{"formula": "3C-SiC", "sg": "F-43m", "case": "B on C's site next to B on Si's site, 3C polytype, charge +1, spin 1/2, about Cs symmetry, nucleus: C with 4 Si at 1.87 to 1.89 Å, 3.1 Å from the atom with the most spin, mean of 2 alike", "xc": "DD-PBE0 on HSE06 geometries", "remark": "probably depends on the cell's size", "isotropic ¹³C hyperfine coupling a [MHz]": 1.50, "axial ¹³C hyperfine coupling b (A∥ = a + 2b) [MHz]": 2.51, "net spin on the atom (in its Voronoi cell) [electrons]": 0.022}
{"formula": "cubic diamond (C)", "case": "substitutional beryllium impurity neighboring a substitutional tin impurity, charge +1, spin 1/2, about Cs symmetry, nucleus: C with 4 C at 1.52 to 1.56 Å, 1.52 Å from the atom with the most spin, mean of 2 alike", "xc": "DD-PBE0 on HSE06 geometries", "isotropic ¹³C hyperfine coupling a [MHz]": -6.33, "axial ¹³C hyperfine coupling b (A∥ = a + 2b) [MHz]": 2.70, "net spin on the atom (in its Voronoi cell) [electrons]": 0.014}